DFT results

[r2SCAN meta-GGA] Ir2AuZn3 in #65, (110) face, outermost layer half a layer of Au, subsurface Zn: average surface stress (fxx + fyy)/2 (positive in tension) = 2.7 N/m
[r2SCAN meta-GGA] Co2Ga2Ge in #164, (01-11) face, outermost layer Ga, subsurface Co: average surface stress (fxx + fyy)/2 (positive in tension) = 1.8 N/m
[r2SCAN meta-GGA] Co2P-type MnFeP, (100) face, outermost layer Mn, subsurface Fe: average surface stress (fxx + fyy)/2 (positive in tension) = -1.8 N/m
[r2SCAN meta-GGA] La2TiO5 in #62, (210) face, outermost layer O, subsurface 2 O: average surface stress (fxx + fyy)/2 (positive in tension) = 1.7 N/m
[r2SCAN meta-GGA] WN2 (tungsten dinitride) in #227, (311) face, outermost layer half a layer of N, subsurface W: average surface stress (fxx + fyy)/2 (positive in tension) = 2.4 N/m
[r2SCAN meta-GGA] FePt2Zn in P4/mmm, (100) surface, ending in half a plane of FeZn over 2 Pt: average surface stress (fxx + fyy)/2 (positive in tension) = 1.6 N/m
[r2SCAN meta-GGA] Cr3GaC in #221, (111) face, outermost layer half a layer of C, subsurface Cr3Ga: average surface stress (fxx + fyy)/2 (positive in tension) = 0.2 N/m
[r2SCAN meta-GGA] CuCdGaS3 in #8, (010) face, outermost layer CuCdGaS3, subsurface CuCdGaS3: average surface stress (fxx + fyy)/2 (positive in tension) = 0.3 N/m